First-principles data

Formula  Symmetry  Case  Method  Remark  Result
monoclinic C<sub>2</sub>Ge<sub>3</sub>PbSi<sub>14</sub>  Pm  under biaxial strain of +1% in the (100) plane  r²SCAN  -  volume 19.7 Å³ per atom
Ti9Mn3CN2  P-3m1  -  MACE-MPA-0 (machine-learned potential)  without LO-TO splitting  highest zone-center phonon frequency 632 cm⁻¹
cubic B<sub>12</sub>Y  Fm-3m  -  optB86b-vdW  -  formation energy -0.27 eV per atom
trigonal O<sub>9</sub>Sr<sub>3</sub>Ta<sub>2</sub>Ti  P-3m1  -  revTPSS  -  density of states within about 0.4 eV of the Fermi level 0.228 states/eV per atom
orthorhombic AlOZr<sub>3</sub>  Cmcm  under biaxial strain of +0.5% in the (001) plane  HSE12  -  density of states within about 0.2 eV of the Fermi level 0.379 states/eV per atom; energy relative to the unstrained cell 0.702 meV/atom; mean in-plane stress, positive in tension 1.325 GPa
tetragonal CuInSiTe<sub>4</sub>  I-4  -  WC  -  hole mass (harmonic mean over directions) 0.240 m_e
cesium sodium scandium chloride double perovskite  Fm-3m  +1% equibiaxial strain in (001)  r²SCAN  -  energy relative to the unstrained cell 0.865 meV/atom; mean in-plane stress, positive in tension 0.464 GPa
monoclinic S<sub>2</sub>Se<sub>4</sub>Sn<sub>2</sub>Zr  Cm  at 1 GPa  ωB97X  -  computed smallest direct gap 5.790 eV
2H-SSeW  -  -  LDA  -  volume 17.8 Å³ per atom
orthorhombic Au<sub>2</sub>CdGeS<sub>4</sub>  Pmn2<sub>1</sub>  -  r²SCAN  -  volume 23.4 Å³ per atom
tetragonal As<sub>2</sub>Mg<sub>4</sub>NaP  P4/mmm  -  OFR2  -  formation energy -0.60 eV per atom
orthorhombic O<sub>8</sub>Ti<sub>5</sub>Zr  Cmmm  -  MACE-MPA-0 (machine-learned potential)  -  volume 10.7 Å³ per atom
Ga9In3N2  P-3m1  -  r²SCAN  -  density 6.531 g/cm³; mean distance to the nearest neighbour 2.256 Å; lattice constant a 6.313 Å; lattice constant c 7.365 Å; mean distance from the Ga site to its first shell of neighbours 2.400 Å
trigonal Ge<sub>14</sub>PbSi  P3m1  at 3 GPa  r²SCAN  -  change in volume -3.981 %
cubic Fe<sub>3</sub>Se<sub>4</sub>  Fd-3m  -  GGA-PBEsol  not the ground state; without LO-TO splitting  highest zone-center phonon frequency 301 cm⁻¹
rhombohedral As<sub>4</sub>Ga<sub>4</sub>InP  R3m  -  HSE  -  computed band gap 0.93 eV